orthorhombic In4PAsSb2 (Pmm2, No. 25) | revPBE0 | computed bandgap energy: 0.9 eV